Simulation summary

The recoil ejection of O from the surface of α-quartz SiO2(0001) with 9.7 F per nm² (oxygen at a depth of 1.87 Å from the slab's highest atom, attached through 2 O–Si bonds, recoiling perpendicularly outward, 0 K, 1.44 nm² cell) was studied in r²SCAN, where its mean length of its O-Si bonds to the surface (before the kick) equals 1.60 Å, its Bader charge of the kicked O (before the kick) equals -1.61 e and its mean Bader charge of the Si bonded to it (before the kick) equals 3.25 e.